Calculated properties

crystal	space group	system	functional	E_vac − EF [eV]
L12 Fe3Ga (111)	Pm-3m	-	r2SCAN meta-GGA	4.74
intermetallic Co2MnSn (110)	F-43m	-	r2SCAN meta-GGA	4.48
intermetallic W2Al (100)	P42/mnm	-	r2SCAN meta-GGA	4.66
ThNiGe3 (thorium nickel germanide)	P2/m	(11-1) face, ISPIN = 1	r2SCAN meta-GGA	3.75
CaZn3Pt4O12 (calcium zinc platinum oxide)	Im-3	(100) face	r2SCAN meta-GGA	6.79
intermetallic Au2ZrAl (021)	Pmmn	-	r2SCAN meta-GGA	4.10
Ho2Th	Immm	(010) surface	r2SCAN meta-GGA	3.01
CeCrN2 (cerium chromium nitride)	Pnma	(001) face	DFT (PBEsol)	3.50
intermetallic Zr3Ir (001)	I-42m	-	r2SCAN meta-GGA	3.22
Mg6Ni	P-1	(1-20) surface, no spin	r2SCAN meta-GGA	3.82
TaAsTe	Immm	(010) surface	r2SCAN+rVV10	4.86
Ir3Si (iridium silicide)	I4/mcm	(112) face	r2SCAN meta-GGA	5.10
Fe2Co2Ge (iron cobalt germanide)	R-3m	(11-20) face	r2SCAN meta-GGA	4.77
CaCuAs (calcium copper arsenide)	P63/mmc	(0001) face	r2SCAN+rVV10	1.99
intermetallic SrPdIn3 (101)	Pnma	-	r2SCAN meta-GGA	3.29
Ni3Si	P63/mmc	(10-10) surface, no spin	r2SCAN meta-GGA	4.71